DFT results

Y3Pa2Ir3 (space group P6_3/mcm, No. 193) / r2SCAN meta-GGA / heat of formation -0.7 eV atom⁻¹
fluorite-type NbH2 (space group Fm-3m) / r2SCAN meta-GGA / heat of formation -0.3 eV atom⁻¹